- Ca2In7Sn2 (C2/m): r2SCAN bulk resistivity times mean free path along the axis where the product is largest 18.7 ×10⁻¹⁶ Ω m²
- Ni2AuAl3 (P4/mmm, no. 123): r2SCAN bulk resistivity times mean free path along the axis where the product is largest 10.1 ×10⁻¹⁶ Ω m²